Calculated properties

With r²SCAN-D4/SMD//B3LYP-D4, we obtain for the aqueous oxidation of the Si-H bond of SiH2(GeH3)-H (a cluster model of SiGe) by peracetic acid (3 further explicit waters, etchant at 1 mol/L, multistep oxidation) (remark: this method missed its lab check; the change with temperature is unreliable) a log10 of the Eyring rate per bond in s⁻¹ (80 °C, 1 mol/L of etchant) of -1.1.
Calculations on interstitial-type O defect near the boundary of non-crystalline Al2O3 on non-crystalline InGaZn4O7 (2.5 Å into the amorphous InGaZn4O7 from interface 2, bonded to 3 In at charge 0, bonded to 3 In at charge -2) with HSE06 (remark: one site in one model; the defect moves or rebonds away from this site) yield a net spin moment (charge state 0) of 0.00 μB, a length of the O atom's shortest bond, to In (charge state 0) of 2.06 Å and an intrinsic atomic orbital (IAO) charge of the O atom (charge state 0) of -0.89 e.
With r2SCAN, we obtain for a Ga atom (bonded to 4 O; 3.63 Å from the defect) at interstitial H (charge -1; as a hydroxyl; nearest metals Zn at 2.3 Å, In at 2.4 Å, Zn at 2.4 Å, Zn at 2.5 Å and Zn at 2.8 Å) in amorphous form of InGaZnO4 (remark: such values missed their lab check; a learned potential made the glass; it may ionize in a larger cell; metals trap two of the electrons, and in HSE06 such forms are almost never as stable as charge +1; includes a lasting rearrangement of the glass) a quadrupole coupling C_Q of ⁷¹Ga of -11.0 MHz and a field-gradient asymmetry η of 0.56.
With r²SCAN + transition-state theory with r²SCAN vibrations, we obtain for pentatitanium trisilicide [P63/mcm, hexagonal] (0.2 at.% excess Si) (remark: this method missed its lab check on diffusion in compounds; a lower path may exist) a Arrhenius activation energy at 300 °C of the net-transport (not tracer) diffusivity of Ti (in the basal plane) of 4.88 eV, a log10 of the net-transport (not tracer) diffusivity of Ti in cm²/s at 100 °C (in the basal plane) of -67.1, a log10 of the net-transport (not tracer) diffusivity of Ti in cm²/s at 300 °C (in the basal plane) of -44.0, a log10 of the net-transport (not tracer) diffusivity of Ti in cm²/s at 400 °C (in the basal plane) of -37.7, a prefactor of the net-transport (not tracer) diffusivity of Ti (in the basal plane) of 0.08 cm²/s and an activation volume of the net-transport (not tracer) diffusivity of Ti (in the basal plane) of 1.29 atomic volumes.
With ωB97X-D3(BJ), we obtain for the transition state of the gas-phase abstraction RhCl(PF3)2 + SiH3 → Rh(PF3)2 + SiH3Cl (doublet path) a magnitude of the imaginary frequency of 142 cm-1, a Rh-Si distance (additional bond between the two reactants) of 2.50 Å, a Rh-Si Mayer bond order (additional bond between the two reactants) of 0.56, a total Hirshfeld charge on the first reactant's atoms of -0.02 e and a net spin population on the first reactant's atoms of 0.99.
With a collision-limit estimate on r²SCAN-D4//PBE0-D3(BJ) with Lindemann falloff, we obtain for the gas-phase reaction W((CH3)3CN)2(N(CH3)2)2 → W(CH3C(CH3)N)((CH3)3CN)(N(CH3)2)2 + CH3 (remark: not checked against measurements) a log10 of an upper bound on the rate constant in s⁻¹ (300 °C, in 100 Pa of N2) of -3.6.
With rev-vdW-DF2, we obtain for CHCHCHCCH adsorbed on Ru(10-11) a net Bader charge on the adsorbate of -0.99 e, a work function change on adsorption (one adsorbate per 0.93 nm²) of -0.71 eV and a highest harmonic wavenumber of the adsorbate of 3048 cm-1.
Calculations on B on Ge's site next to interstitial H in zinc-blende SiGe [F-43m] (an ordered alloy, charge -1, spin 1/2, about C3v symmetry, nucleus: Si with 4 Ge at 2.40 to 2.41 Å, 6.79 Å from the atom with the most spin, mean of 3 alike) with PBEsol on HSE06 geometries (remark: this charge is never the stable one; probably depends on the cell's size) yield a net spin on the atom (in its Voronoi cell) of 0.002 electrons.
With ωB97X-D3(BJ), we obtain for gaseous Sb(CF3)2 (name: bis(trifluoromethyl)antimony) a zero-point energy of 0.739 eV.
With r²SCAN+rVV10, we obtain for an F atom (bonded to C; one of 5 alike) of intact adsorbed hexafluoroacetylacetone (enol) on pristine (-111) facet of m-HfO2 (coverage 0.76 per nm²) (remark: at best metastable, as a reacted form is lower) a bond length F-C of 1.33 Å and a height above the adsorbate-free surface's top heavy atom of 2.0 Å.
With ωB97M-V//ωB97X-D3(BJ), we obtain for gaseous Ni(CO)2(thf) (name: dicarbonyl(tetrahydrofuran)nickel) a change in the cation's energy on relaxing from the neutral's geometry of -0.69 eV.
Calculations on SiMe3Cl adsorbed on Si(111), with one Cl on each top Si atom (coverage 0.87 per nm², intact) with r²SCAN+rVV10 yield a shortest nonbonded distance from adsorbate H to surface Cl of 2.90 Å.